First-principles data

* gas-phase reaction MoCl(NH2)4 → MoCl(NH2)3 + NH2: PBE0-D3(BJ) length of the Mo-N bond to the dissociating ligand before dissociation 1.946 angstrom, total Wiberg-Mayer bond order to the leaving ligand 1.00, relaxed force constant of the breaking bond 299 N/m, QTAIM charge of the leaving ligand in the reactant -0.43 e, vertical electronic dissociation energy (unrelaxed fragments) 335 kJ mol⁻¹
* the gas-phase reaction MoF5(hmds) → MoF5 + hmds, hmds: bis(trimethylsilyl)amido: PBE0-D3(BJ) length of the Mo-N bond to the dissociating ligand before dissociation 1.880 angstrom, total Wiberg-Mayer bond order to the leaving ligand 1.24, relaxed force constant of the breaking bond 363 N/m, QTAIM charge of the leaving ligand in the reactant -0.08 e, vertical electronic dissociation energy (unrelaxed fragments) 397 kJ mol⁻¹
* gas-phase reaction MoF5(NCO) → MoF5 + NCO: PBE0-D3(BJ) length of the Mo-N bond to the dissociating ligand before dissociation 1.910 angstrom, total Wiberg-Mayer bond order to the leaving ligand 0.94, relaxed force constant of the breaking bond 389 N/m, QTAIM charge of the leaving ligand in the reactant -0.39 e, vertical electronic dissociation energy (unrelaxed fragments) 352 kJ mol⁻¹
* gas-phase reaction Mo(NH2)5 → Mo(NH2)4 + NH2: PBE0-D3(BJ) length of the Mo-N bond to the dissociating ligand before dissociation 1.976 angstrom, total Wiberg-Mayer bond order to the leaving ligand 0.93, relaxed force constant of the breaking bond 300 N/m, QTAIM charge of the leaving ligand in the reactant -0.47 e, vertical electronic dissociation energy (unrelaxed fragments) 346 kJ mol⁻¹